Simulation summary

HSE03+SOC gives the (100) Y2Pt2Bi surface (#127) (15.8 Å film) a calculated bandgap energy of 0.00 eV. HSE predicts that a (001) film of FeCo6Ni2 (about 10 Å thick (on the ordered crystal's own axes), with Pt for the outermost Co) has a calculated bandgap energy of 0.00 eV. HSE gives Hf3ZrRh2 (P4/mmm) a calculated bandgap energy of 0.00 eV. HSE gives the (110) V3Rh2 surface (#139) (8.3 Å film) a calculated bandgap energy of 0.00 eV. GGA-PBEsol gives the (110) surface of TiVAl2 (P4/mmm) (7.7 Å film) a calculated bandgap energy of 0.00 eV. PBE0@PBE gives SnSiO4 (Pc) a calculated bandgap energy of 5.38 eV. HSE predicts that the (110) V2Pd3 surface (#139) (3.8 Å film) has a calculated bandgap energy of 0.00 eV. HSE predicts that the (100) surface of W2B3 (Imm2) (4.5 Å film) has a calculated bandgap energy of 0.00 eV. HSE gives the (11-20) KZrTe2 surface (#160) (8.1 Å film) a calculated bandgap energy of 0.00 eV. MS1 predicts that a thin film exposing the (110) face of SrTl (about 8 Å thick, with Ba for the outermost Sr) has a calculated bandgap energy of 0.00 eV. DD-PBE0 gives AlSI (#31) a calculated bandgap energy of 2.89 eV. HSE12s+SOC predicts that a thin film exposing the (10-10) face of Ba2YS3 (about 14 Å thick (on the ordered crystal's own axes), with Ca for the outermost Ba) has a calculated bandgap energy of 0.00 eV. HSE12 gives Sc4Pd2CuIn (#166) a calculated bandgap energy of 0.00 eV. HSE predicts that the (101) surface of MoFe2Pt3 (P4/mmm) (10.5 Å film) has a calculated bandgap energy of 0.00 eV. GGA-PBEsol gives the (001) SrGa2Al surface (#62) (5.7 Å film) a calculated bandgap energy of 0.00 eV. HSEsol gives the (110) Fe4Pt3Ni surface (#123) (5.6 Å film) a calculated bandgap energy of 0.00 eV.